Calculated properties

Calculations on KSc2AgTe4 (space group P2/m) with PBEsol yield a volume per atom of 28.2 Å³ per atom. With r2SCAN, we obtain for ScGaN2 (space group R-3m) a static k value of 44.2. With PBE, we obtain for L12 Au3Cu ((001) biaxial strain, ε∥ = +1.5%, ε⊥ = 0) a mean NN distance of 2.882 Å, a distance from copper to the closest atom in its first coordination shell of 2.882 Å and a maximum distance from Cu to its first-shell neighbors of 2.903 Å. With r2SCAN, we obtain for FeNi2Ge (space group P4/mmm) (biaxial ε∥ = -2%, (001) plane) (remark: not the ground state; doubtful) a volume per atom of 11.3 Å³ per atom. Calculations on InAu7O4 (space group C2/m) with PBEsol (remark: doubtful) yield a direction-averaged hole mass mh (harmonic mean) of 0.934 m_0. With HSE06@PBE, we obtain for ZrBr4 (space group P2/c) (constrained to the ZrCl4 lattice) a calculated E_gap of 3.58 eV. With GFN1-xTB (tight binding), we obtain for PbSi7 (space group Pm) a Voigt–Reuss–Hill shear modulus of 31.55 GPa, a Hill-averaged Young's modulus of 81.54 GPa, a Poisson's ratio from the Hill-averaged bulk and shear moduli of 0.292, a polycrystalline longitudinal sound velocity of 5.553 km s⁻¹, a polycrystalline shear wave velocity of 3.010 km s⁻¹ and a Debye temperature from elastic constants of 346.4 K. Calculations on Ga5AlP6 (space group P3m1) (-0.5% biaxial strain in the (0001) plane) with LDA yield a calculated E_gap of 1.25 eV. With rev-vdW-DF2, we obtain for WHfSe2Te2 (space group P-6m2) a formation energy from the elements of -0.61 eV atom⁻¹. With PET-OMat-S (machine-learned potential), we obtain for CoSnSb2 (space group R3m) a Voigt–Reuss–Hill shear modulus of 5.65 GPa, a Hill-averaged Young's modulus of 16.32 GPa, a C11 of 66.70 GPa, a C12 of 48.14 GPa, a C13 of 36.60 GPa and a C33 of 61.68 GPa. In the lab, unstrained Mn3ZnN (cubic, Pm-3m) shows an ordered moment of 1 μB (for Mn, 4.2 K, Mn II site). Calculations on Mn3ZnN (space group Pm-3m) (biaxial ε∥ = -3%, (001) plane) with PBE yield an electronic DOS in a window of about ±0.2 eV centered on the Fermi energy of 0.793 states/eV per atom, a spin polarization around the Fermi energy of -15.75 % and a largest local magnetic moment (spin contribution) of 1.429 μB. Calculations on HfZrTi2O8 (space group Pm) ([100]–[010] shear strain: +3%) with PBE yield a strain-induced change in total energy of 1.038 meV atom⁻¹ and a σ_shear of 0.580 GPa.